[r2SCAN] hydrogen interstitial (H_i) in a-InGaZnO4 quenched at a rate of 3 K/ps, 168-atom sample no. 6 (remark: a learned potential made the glass; the activation energy is too high, to judge by measurements): long-range E_m from the lowest-energy site in the +1 charge state = 1.55 eV